Calculated properties

Crystal	Symmetry	Case	Functional	Remark	Result
Ga₂Ge₂O₇	P2₁/c	(010) slab, slab thickness = 4.9 Å	r²SCAN+D3(BJ)-ATM	-	ionization potential 8.00 eV
Co₃FeNi₈	P3̄1m	(101̄0) slab, slab thickness = 7.4 Å	HSEsol	doubtful: the cells may be in different spin or electronic states, so their differences needn't come from the stated change	magnetic moment 1.34 μB/atom
Co₃P₂Rh₂Sr	Cm	-	DFT (r2SCAN)	-	crystal density 7.725 g cm⁻³; average nearest-neighbor distance ⟨dNN⟩ 2.329 Å; cell length a 11.52 Å; unit-cell edge length b 3.663 Å; unit cell dimension c 6.495 Å; β (conventional cell) 123.4 deg
Al₃Ni₅	Pbam	(100) slab, slab thickness = 4.9 Å	hybrid DFT (HSE06)	-	DOS near EF (about ±0.2 eV) 0.466 states/eV per atom
NbO₄V	Pbcn	-	DFT-PBEsol	-	formation enthalpy -2.57 eV atom⁻¹
As₂Nb	C2/m	W_Nb, 1 of 16 replaced	hybrid DFT (HSE06)	-	calculated ε(lowest unoccupied) − ε(highest occupied) 0.000 eV
SnGe15	R3m	neutral Ge vacancy (site 2 of 15), 48-atom cell, Sn-rich	DFT (LDA)	doubtful: it includes the strain energy of another functional's geometry	E_f 2.86 eV
AlIn₃P₄	Cmce	-	PET-OMat-S (machine-learned potential)	doubtful: the cell and its end members may not have kept one structure	mixing enthalpy with respect to P63/mmc AlP and P63/mmc InP 37.22 meV per atom
Zr7C3N4	C2/m	-	DFT-PBEsol	-	DOS near EF (about ±0.4 eV) 0.259 states/eV per atom
Ag₇Sn₃	C2/m	-	vdW-DF-cx	-	DOS near EF (about ±0.4 eV) 0.318 states/eV per atom
PdSc	Cmcm	(110) slab, slab thickness = 9.4 Å	r²SCAN+D3(BJ)-ATM	-	vacuum work function 2.72 eV
CuLa₃Pd₈	Cm	neutral v_Pd (site 1 of 4), 36-atom simulation cell, with respect to the elemental phases	hybrid DFT (HSE06)	doubtful: it includes the strain energy of another functional's geometry	E_f 1.60 eV